{"compound": "orthorhombic Al₂AuSc", "space_group": "Cmcm, orthorhombic", "system": "(0 4 1) facet", "method": "r2SCAN+rVV10", "specific surface energy [J m-2]": 1.62}
{"compound": "WZ indium arsenide", "system": "(101̄3) facet", "method": "r2SCAN+rVV10", "specific surface energy [J m-2]": 0.76, "lab value": "InAs (F-43m): surface energy = 0.43 J/m² (single crystal, (110) face, indentation)"}
{"compound": "monoclinic CuPrSe₂", "space_group": "P2₁/c, monoclinic", "system": "(1 1 0) facet", "method": "DFT-r2SCAN", "specific surface energy [J m-2]": 0.56}
{"compound": "triclinic Ga₂Ca₂Se₂S₃", "space_group": "P1, triclinic", "system": "(2 1̄ 2) facet", "method": "DFT-r2SCAN", "remark": "perhaps lowered by a distortion", "specific surface energy [J m-2]": 0.38}
{"compound": "tetragonal Al₂Zn₂Ce", "space_group": "I4/mmm, tetragonal", "system": "(1 1 2) facet", "method": "DFT-r2SCAN", "specific surface energy [J m-2]": 1.21}
{"compound": "tetragonal CoFe₂B₂", "space_group": "P4/mbm, tetragonal", "system": "(1 1 1) facet", "method": "DFT-r2SCAN", "specific surface energy [J m-2]": 2.87}
{"compound": "orthorhombic Co₃Zr₂Si₅", "space_group": "Ibam, orthorhombic", "system": "(0 2 1) facet", "method": "DFT-r2SCAN", "specific surface energy [J m-2]": 2.05}
{"compound": "monoclinic AgSb₂S₃Cl", "space_group": "P2₁/m, monoclinic", "system": "(2 1 0) facet", "method": "DFT-r2SCAN", "specific surface energy [J m-2]": 0.24}
{"compound": "HfZrN", "space_group": "Pmn21", "system": "(121) surface", "method": "DFT-r2SCAN", "specific surface energy [J m-2]": 2.30}
{"compound": "orthorhombic strontium bromide iodide (SrIBr)", "space_group": "Pnma, orthorhombic", "system": "(0 1 0) facet", "method": "r2SCAN+rVV10", "specific surface energy [J m-2]": 0.36}
{"compound": "HfSn7O16", "space_group": "Immm", "system": "(100) surface", "method": "DFT-r2SCAN", "specific surface energy [J m-2]": 1.28}
{"compound": "rhombohedral BiSc₃B₄O₁₂", "space_group": "R32, rhombohedral", "system": "(101̄0) facet", "method": "DFT-r2SCAN", "specific surface energy [J m-2]": 1.20}
{"compound": "Ti2TaMo2", "space_group": "R-3m", "system": "(11-20) surface", "method": "DFT-r2SCAN", "specific surface energy [J m-2]": 2.46}
{"compound": "monoclinic InCu₂Se₂S", "space_group": "Cc, monoclinic", "system": "(3 3 1̄) facet", "method": "DFT-r2SCAN", "specific surface energy [J m-2]": 0.48}
{"compound": "Zn8In7BP8S8", "space_group": "P1", "system": "(012) surface", "method": "DFT-r2SCAN", "remark": "may be polar", "specific surface energy [J m-2]": 0.75}
{"compound": "chalcopyrite lithium gallium telluride", "system": "(1 0 2) facet", "method": "DFT-r2SCAN", "specific surface energy [J m-2]": 0.35}
{"compound": "tetragonal IrTaTi₄", "space_group": "P4/mmm, tetragonal", "system": "(1 0 3) facet", "method": "DFT-r2SCAN", "specific surface energy [J m-2]": 2.20}
{"compound": "orthorhombic Sn₃Se₄", "space_group": "Pbam, orthorhombic", "system": "(1 2 0) facet", "method": "DFT-r2SCAN", "specific surface energy [J m-2]": 0.12}
{"compound": "rhombohedral Hf₄C₃", "space_group": "R3̄m, rhombohedral", "system": "(0001) facet", "method": "DFT-PBEsol", "specific surface energy [J m-2]": 1.87}
{"compound": "hexagonal In₂Eu", "space_group": "P6₃/mmc, hexagonal", "system": "(202̄3) facet", "method": "DFT-r2SCAN", "specific surface energy [J m-2]": 0.85}
{"compound": "Y3Pd2In3", "space_group": "Cmcm", "system": "(130) surface", "method": "DFT-r2SCAN", "specific surface energy [J m-2]": 1.07}
{"compound": "orthorhombic Ga₃Ca₂Si", "space_group": "Pmm2, orthorhombic", "system": "(0 1 1) facet", "method": "DFT-r2SCAN", "specific surface energy [J m-2]": 1.04}
{"compound": "Zn2Si2Sb3P", "space_group": "C2", "system": "(30-1) surface", "method": "DFT-r2SCAN", "specific surface energy [J m-2]": 0.68}
{"compound": "hexagonal CuBaP", "space_group": "P6₃/mmc, hexagonal", "system": "(112̄4) facet", "method": "DFT-r2SCAN", "specific surface energy [J m-2]": 0.69}